Calculated properties

CoSi₂ (Fm-3m), fluorite-type structure, in tension along [110], other stresses relaxed | DFT-r2SCAN (remark: past the first instability in r2SCAN) | length of the most stretched Co–Si bond at 15% tensile strain 2.477 Å | length of the most stretched Co–Si bond at 16.2% tensile strain 2.495 Å | length of the most stretched Co–Si bond at 16.9% tensile strain 2.504 Å | length of the most stretched Co–Si bond at 17.2% tensile strain 2.509 Å | length of the most stretched Co–Si bond at 17.5% tensile strain 2.511 Å